Calculations on Ca_Na in NaNiSO4F [C2/c] (1 in 4) with PBEsol (remark: not the ground state) yield a net magnetic moment of the simulation cell (spin only) of 7 Bohr magnetons and a highest spin moment of any atom of 1.477 Bohr magnetons. With SOGGA, we obtain for Cl_O (next to 2 Ca and 3 Ti) in CaTi2O4 [Cmcm] (1 in 24) (remark: doubtful: it includes the strain energy of another functional's geometry) a substitution energy of 4.66 eV. Calculations on Pd5Ni4 [Immm] with EAM (force field) yield a bulk elastic modulus of 160 GPa. Calculations on Sb_Mo in D019 MoIr3 (1 in 6) with LDA yield an average DOS within approximately ±0.4 eV of the Fermi level of 0.607 states/eV per atom. With MACE-MPA-0 (machine-learned potential), we obtain for Y6Ga2SeS11 [Cm] a ΔHf of -1.73 eV atom⁻¹. With HSE06, we obtain for Sc8C2Bi3Pb [Amm2] an average DOS within approximately ±0.4 eV of the Fermi level of 0.569 states/eV per atom and an energy of mixing ΔE_mix (reference states: Sc4CPb2 and Sc4CBi2, both in space group I4/mmm) of -2.578 meV atom⁻¹. Calculations on B_C (site 2 of 2) in Hf5Ga2C3 [C2/m] (1 in 9) with PBEsol yield an average DOS within approximately ±0.4 eV of the Fermi level of 0.296 states/eV per atom. With PBEsol+DMFT, we obtain for Pd2CuIn [P4/mmm] a maximum long-time d-shell magnetic moment in the paramagnetic phase of 0.008 Bohr magnetons and a maximum equal-time d-shell moment of 0.652 Bohr magnetons.